First-principles data

Task: estimate the PBEsol result for a slab model of the (110) surface of AlMoTi₂ (roughly 14 Å in thickness, outermost Ti sites occupied by Ta).
Answer: E_vac − EF 4.98 eV

Task: estimate the r2SCAN result for a (100) film of Au3Ag8 (about 9 Å thick ({510} on the underlying cubic axes), with Pd for the outermost Ag).
Answer: E_vac − EF 4.51 eV

Task: estimate the HSE06 result for the (11-20) surface of CrMoCN (space group P3m1) (7.0 Å film).
Answer: E_vac − EF 4.04 eV

Q: What does LDA give for the CrV (0 1 0) surface (space group Cmmm) (film 10.4 angstroms in thickness)?
A: The E_vac − EF is 5.09 eV.

Q: What does HISS give for the CuAuBa₂ (1 1 0) surface (space group Amm2) (film 9.7 angstroms in thickness)?
A: The E_vac − EF is 2.37 eV.

Q: What does LDA give for the Fe₂USi₂ (1 0 0) surface (space group I4/mmm) (film 3.9 angstroms in thickness) (remark: doubtful)?
A: The E_vac − EF is 4.59 eV.

Q: What does r2SCAN+SOC give for the Al₂Ga₃Y (101̄0) surface (space group P3̄m1) (film 7.8 angstroms in thickness)?
A: The E_vac − EF is 4.36 eV.

Q: What does PBEsol give for the InAgAu₂Sb (112̄0) surface (space group P3m1) (film 8.6 angstroms in thickness) (remark: doubtful)?
A: The E_vac − EF is 4.49 eV.

Task: estimate the PBEsol result for the CoZr₃Ge₂ (1 0 0) surface (space group Pnma) (film 16.0 angstroms in thickness).
Answer: E_vac − EF 4.09 eV

Task: estimate the LDA result for the ZnCoRhTa (1 1 0) surface (space group F4̄3m) (film 8.5 angstroms in thickness).
Answer: E_vac − EF 4.64 eV

Task: estimate the HISS result for the Nb₂HfSb (0 0 1) surface (space group Cmcm) (film 3.6 angstroms in thickness).
Answer: E_vac − EF 3.54 eV

Q: What does PBEsol give for Sr incorporated on the K sublattice (Sr_K) in a sheet of OsKOBr₄ (sublattice concentration 1/4) (remark: doubtful)?
A: The E_vac − EF is 6.21 eV.

Task: estimate the SOGGA result for the PbCa (1 1 0) surface (space group P4/mmm) (film 15.1 angstroms in thickness).
Answer: E_vac − EF 2.99 eV

Task: estimate the PBEsol result for Bi substituting for Te (site 3 of 3) in a sheet of Sb4STe5 (1 in 10) (remark: doubtful).
Answer: E_vac − EF 4.83 eV

Task: estimate the vdW-DF-cx result for a slab model of the (101) surface of AlZnY₄ (ca. 10 Å thick).
Answer: E_vac − EF 3.04 eV

Q: What does HSE06 give for the (110) surface of Ni2GaSi (space group P4/mmm) (7.9 Å film)?
A: The E_vac − EF is 4.89 eV.

Task: estimate the HISS result for the Rh₃Hf₂Y (1 0 1) surface (space group P4/mmm) (film 9.2 angstroms in thickness).
Answer: E_vac − EF 3.42 eV

Task: estimate the LDA result for the (110) surface of IrRhZnSi (space group F-43m) (8.4 Å film).
Answer: E_vac − EF 5.02 eV

Q: What does r2SCAN give for the Mn₂SrC₂ (1 0 0) surface (space group I4/mmm) (film 3.5 angstroms in thickness)?
A: The E_vac − EF is 4.13 eV.

Task: estimate the SOGGA result for the AuBa₂Se (0 1 0) surface (space group Pmmn) (film 13.1 angstroms in thickness).
Answer: E_vac − EF 2.45 eV

Q: What does HSE06 give for the CoHfSi (0 0 1) surface (space group Pnma) (film 3.5 angstroms in thickness)?
A: The E_vac − EF is 3.60 eV.

Q: What does PBEsol give for the (100) surface of Ba3Pd2Ga2 (space group Immm) (4.3 Å film)?
A: The E_vac − EF is 2.83 eV.

Q: What does HSE06 give for the (110) surface of Ir3ZnGa2 (space group P4/mmm) (4.3 Å film)?
A: The E_vac − EF is 4.89 eV.

Task: estimate the LDA result for the (100) surface of Sc3Zn7Ga2 (space group C2/m) (4.2 Å film).
Answer: E_vac − EF 3.65 eV

Q: What does r2SCAN give for the ZnAuCaSr (0 1 0) surface (space group Amm2) (film 8.6 angstroms in thickness)?
A: The E_vac − EF is 2.99 eV.

Task: estimate the r2SCAN+D3(BJ)-ATM+SOC result for a 2D form of SnPd₅Te₂ (space group I4/mmm) (layer count 1) (remark: doubtful).
Answer: E_vac − EF 4.47 eV

Task: estimate the mBEEF result for the ZrLiSe₂ (112̄0) surface (space group P3̄m1) (film 11.0 angstroms in thickness).
Answer: E_vac − EF 4.45 eV

Task: estimate the r2SCAN result for the (11-20) surface of VGaO2 (space group R-3m) (5.5 Å film).
Answer: E_vac − EF 4.21 eV

Task: estimate the LDA result for a sheet of Ga4S3Te3 (space group Cm) (1 layer) (remark: doubtful).
Answer: E_vac − EF 4.97 eV

Task: estimate the rVV10+SOC result for the ReUB₄ (0 1 0) surface (space group Cmmm) (film 9.3 angstroms in thickness).
Answer: E_vac − EF 3.49 eV

Task: estimate the MS0 result for the VTiAs (1 0 0) surface (space group P4/nmm) (film 8.9 angstroms in thickness).
Answer: E_vac − EF 3.89 eV

Q: What does r2SCAN give for the (010) surface of ZrPdGe (space group P21/m) (5.9 Å film)?
A: The E_vac − EF is 4.24 eV.